Simulation summary

MnOs in Pm-3m by r²SCAN → shear modulus 140 GPa, Young's modulus 355 GPa